[LAK on r²SCAN geometries] a-InGaZnO (In:Ga:Zn = 10:1:1), hydroxyl's O at interstitial H (charge +1) (remark: such values missed their lab check; a learned potential made the glass; some sites aren't minima in HSE06; some sites include a lasting rearrangement of the glass): ¹⁷O C_Q magnitude (mean of 28 sites) = 5.70 MHz, ¹⁷O NMR quadrupolar coupling magnitude abs(C_Q), lowest of 28 sites = 3.58 MHz, ¹⁷O NMR quadrupolar coupling magnitude abs(C_Q), highest of 28 sites = 7.28 MHz, SD (1σ) of abs(C_Q) for ¹⁷O over 28 sites = 1.09 MHz, ¹⁷O NQCC magnitude abs(C_Q), averaged over the 6 sites where it is bonded to 2 In = 6.31 MHz, mean magnitude of the ¹⁷O quadrupolar coupling constant C_Q over the 7 sites coordinated by 2 In and 1 Zn = 5.67 MHz
[harmonic transition-state theory on optB88-vdW//rev-vdW-DF2] conversion of adsorbed Mo(acac)3 into adsorbed Mo(CH₃C(O)CC(CH₃)O)(acac)2 plus adsorbed H on Mo(110) covered beforehand with 4.6 CH₃ per nm², 1.75 nm² cell, acac: acetylacetonate (remark: the same calculation in rev-vdW-DF2 missed its lab check on clean surfaces' barriers; any barrier to entering the layer is left out; may be too fast, as any rise to the separated fragments isn't counted): log10(s_r) at 300 °C, with s_r the reactive sticking coefficient without blocking by the layer = 0.0